DFT results

SnSi<sub>13</sub> (tin silicide) in R3, rhombohedral was studied in PBEsol, where its cell volume per atom equals 20.9 Å^3/atom. HgZn<sub>2</sub>Te<sub>3</sub> (mercury zinc telluride) in P6<sub>3</sub>mc, hexagonal was studied in PBE, where its cell volume per atom equals 32.2 Å^3/atom.